Simulation summary

We ran RPBE on Zn diffusion along the coincidence interface of Cu(001) with TiN(001) (surface cell ratio 13:9, misorientation 33.7°, ε1 = 1.5% and ε2 = 1.5% in TiN) (remark: the same calculation in r2SCAN missed its lab check; an idealized interface) and found that its migration energy of the substitutional zinc–copper vacancy complex along [110] is 0.55 eV, its migration energy of the substitutional zinc–copper vacancy complex along [-110] is 0.55 eV, its zinc interstitial or interstitialcy migration barrier in the [110] direction is 0.90 eV and its zinc interstitial or interstitialcy migration barrier in the [-110] direction is 0.90 eV.